According to rev-vdW-DF2, an adlayer of RuCp on Ru(10-15) (surface cell area 1.69 nm²) (remark: a lone adsorbate has a lower form) has a work function at a coverage of 0.6 per nm² of 4.44 eV and a q_Bader per adsorbate (average, 0.6 nm⁻²) of 0.10 e.

According to RPBE on rescaled r2SCAN geometries, a freestanding 0.75-nm-thick (101)-oriented thin film of CuAl₂ (I4/mcm) (12 atomic planes, both surfaces ending in Al 0.34 Å above the adjacent Cu plane as cut, ordered F overlayer adsorbed on the upper surface at a coverage of 4.3 atoms nm⁻²) (remark: this method missed its lab check on elements' work functions) has an average work function of the top and bottom surfaces of 4.74 eV.

At the PBEsol on rescaled r2SCAN geometries level, a freestanding 0.55-nm-thick (001)-oriented thin film of ZrSi₂ (Cmcm) (3-atomic-layer-thick film) (remark: this method missed its lab check on elements' work functions) shows a WF of 4.34 eV.

At the DFT-r2SCAN level, a freestanding 0.85-nm-thick (110)-oriented thin film of OsAl (Pm3̄m) (4-atomic-layer-thick film) (remark: this method missed its lab check on elements' work functions) shows a WF of 4.88 eV.

At the RPBE//r2SCAN+rVV10 level, O-covered Rh(111) at a coverage of 1.3 O atoms/nm², starting from the clean surface (0.75 nm² surface cell) (remark: its electronic state is in doubt; r2SCAN+rVV10 missed its lab check on level shifts; r2SCAN+rVV10's magnetism here may be an artefact) shows a work function (WF) of 5.14 eV and a change in work function from the unmodified surface of 0.15 eV.

According to PBEsol on rescaled r2SCAN geometries, a freestanding NW (wire axis ∥ [100], D = 1.69 nm) of RhSi (P2₁3) (modeled as a periodic Rh₄₁Si₄₁ cell of 82 atoms) (remark: this method missed its lab check on elements' work functions; partly reconstructed from the ideal cut) has a WF of 4.73 eV.

According to PBEsol on rescaled r2SCAN geometries, a free-standing 2.95 nm thick (001) film of NbAs (I41md) (20 atomic layers, unlike faces with the top one Nb-terminated, with 8.3 H atoms/nm² adsorbed in an ordered layer on the top face) (remark: this method missed its lab check on elements' work functions) has an average work function of the top and bottom surfaces of 5.16 eV.

At the rev-vdW-DF2//r2SCAN+rVV10 level, initially bare Ir(100), after adsorbing 3.4 I per nm² (1.18 nm² cell) (remark: r2SCAN+rVV10 missed its lab check on level shifts) shows a work function (WF) of 4.15 eV and a change in work function from the unmodified surface of -1.66 eV.

According to RPBE on rescaled r2SCAN geometries, a freestanding NW (wire axis ∥ [21̄1̄0], D = 1.06 nm) of Cu₂Al₃ (P3̄m1) (modeled as a periodic Al₁₅Cu₁₀ cell of 25 atoms) (remark: this method missed its lab check on elements' work functions; run without spin, though it may be magnetic) has a WF of 4.21 eV.

According to RPBE on rescaled r2SCAN geometries, a freestanding 0.62-nm-thick (110)-oriented thin film of OsSi (Pm3̄m) (3-atomic-layer-thick film) (remark: this method missed its lab check on elements' work functions) has a WF of 4.89 eV.

According to rev-vdW-DF2//r2SCAN+rVV10, the clean (100) surface of cubic TaN after uptake of 7.8 H atoms/nm² (0.77 nm² surface cell) (remark: a rebuilt layer, which a real surface needn't reach; r2SCAN+rVV10's magnetism here may be an artefact; the starting surface has a lower form) has a work function (WF) of 3.78 eV and a change in work function from the unmodified surface of 0.26 eV.

According to rev-vdW-DF2, an adlayer of RuCp on Al/Ru-terminated RuAl(110) (surface cell area 1.77 nm²) has a work function at a coverage of 2.3 per nm² of 3.99 eV, a q_Bader per adsorbate (average, 2.3 nm⁻²) of -0.40 e, a work function at a coverage of 2.8 per nm² of 3.81 eV, a q_Bader per adsorbate (average, 2.8 nm⁻²) of -0.33 e, a work function at a coverage of 3.4 per nm² of 3.66 eV and a q_Bader per adsorbate (average, 3.4 nm⁻²) of -0.28 e.

According to DFT-r2SCAN, a freestanding 1.46-nm-thick (110)-oriented thin film of PtAl₂ (Fm3̄m) (7-atomic-layer-thick film) (remark: this method missed its lab check on elements' work functions) has a WF of 4.59 eV.

According to RPBE//r2SCAN+rVV10, the ZrN(100) surface carrying 9.5 adsorbed bromine atoms per nm², with no adsorbates beforehand (0.84 nm² surface cell) has a work function (WF) of 5.27 eV and a change in work function from the unmodified surface of 3.15 eV.